Computed values

[HSE] KHoP4O12 (C2/c), (110) surface, ending in O over Ho, from the bulk band edges (remark: 4f levels left out): electron affinity = 0.8 eV
[HSE] (110) A-site-ordered perovskite CaCu₃Mn₄O₁₂ surface, top layer 2 O, then O, from the bulk band edges: electron affinity = 5.9 eV
[HSE] Sr3Ga2As4 (C2/c), (001) surface, ending in half a plane of Sr over GaAs, from the bulk band edges: electron affinity = 2.3 eV
[HSE] MoO(PO₄) (#9), (010) slab, top layer 2 O (out of MoO₂), then Mo (out of MoO₂) and O, from the bulk band edges: electron affinity = 5.3 eV
[r²SCAN+U] (101) Ca₃Mn₂O₆ surface (#139), top layer MnO, then O, from the bulk band edges: electron affinity = 2.9 eV
[r²SCAN] Cu3GaAl2Se6 (C2), (001) surface, ending in CuGaSe2 over CuAlSe2 and CuGaSe2, from the bulk band edges: electron affinity = 4.0 eV
[HSE] SrCuO₂(O₂) (#2), (100) slab, top layer O, then O, O and Sr, from the bulk band edges: electron affinity = 3.9 eV
[r²SCAN+rVV10] (100) C₈H₁₂Li₂N₂O₁₃ surface (#11), top layer 2 H, then H₂O₄, from the bulk band edges: electron affinity = 4.5 eV